Computed values

With HSE06, we obtain for CoSi2TaZr in F222, #22 a mean density of states in a window of roughly ±0.4 eV centred on E_F of 0.370 states/eV per atom, a spin polarization P close to the Fermi level of 11.60 % and a maximum site-projected spin moment of 1.923 μB. With HSEsol, we obtain for At3CaNa in P63/mmc, #194 (under 3 GPa) a calculated VBM–CBM gap of 2.23 eV.